DFT results

zinc-blende gallium phosphide (F-43m), phosphorus–gallium divacancy (Vac<sub>P</sub>–Vac<sub>Ga</sub>), charge +2, spin 1, about Cs symmetry, nucleus: P with 3 Ga at 2.35 to 2.36 Å, with the most spin
functional: HSE
remark: the isotropic part lacks core polarization
³¹P principal hyperfine coupling constant (smallest in magnitude): 140 MHz
³¹P hyperfine parameter A<sub>yy</sub> (principal value of intermediate magnitude): 142 MHz
largest-magnitude eigenvalue of A(³¹P): 419 MHz